Calculated properties

With r2SCAN, we obtain for InNbO4 [P-1] an energy relative to the P2/c order of 63.00 meV/atom.

With PET-OMat-S (machine-learned potential), we obtain for orthorhombic HgIn4Te3 [Cmmm, orthorhombic] an energy relative to the P2/c order of 1.621 meV/atom.

With r2SCAN, we obtain for monoclinic TaInO4 [C2, monoclinic] an energy relative to the P2/c order of 41.89 meV/atom.

With r2SCAN, we obtain for orthorhombic WZnO4 [Pnc2, orthorhombic] an energy relative to the P2/c order of 62.54 meV/atom.

With PBEsol, we obtain for orthorhombic TaScO4 [Pnc2, orthorhombic] an energy relative to the P2/c order of 15.46 meV/atom.

Calculations on Sn3GeTe4 [Pmmm] with WC (remark: doubtful: it includes the strain energy of another functional's geometry) yield an energy relative to the P2/c order of 2.202 meV/atom.

With MACE-MPA-0 (machine-learned potential), we obtain for VTaS4 [Pnc2] an energy relative to the P2/c order of 7.345 meV/atom.

Calculations on orthorhombic MoPtO4 [Pnc2, orthorhombic] with PET-MAD-S 1.6 (machine-learned potential) yield an energy relative to the P2/c order of 4.460 meV/atom.

Calculations on triclinic TaGaO4 [P1, triclinic] with PBEsol yield an energy relative to the P2/c order of 39.61 meV/atom.